Ca7SnN6 (calcium tin nitride) in Ibam, Sn-site vanadium by a hydrogen-like model (on r2SCAN's band mass) (remark: a hydrogen-like estimate) → donor depth below Ec 0.01 eV, deepest defect energy level (above the VBM or below the CBM, whichever is closer) 0.01 eV
LaY3O6 (lanthanum yttrium oxide) in Ia-3, Cl interstitial (Cl_i) by r2SCAN, against HSE06's band edges → donor depth below Ec 3.99 eV, acceptor ionization energy 1.49 eV, deepest defect energy level (above the VBM or below the CBM, whichever is closer) 1.49 eV
Ga2SnO4 (gallium tin oxide) in Ama2, Ni interstitial (Ni_i) by r2SCAN, against HSE06's band edges → donor depth below Ec 1.84 eV, acceptor ionization energy 2.84 eV, deepest defect energy level (above the VBM or below the CBM, whichever is closer) 1.84 eV
Ba4In2Te2Se5 in P4/mbm, In-site Co (Co_In) by r2SCAN+rVV10, against HSE06's band edges → donor depth below Ec 2.42 eV, acceptor ionization energy 0.70 eV, deepest defect energy level (above the VBM or below the CBM, whichever is closer) 0.70 eV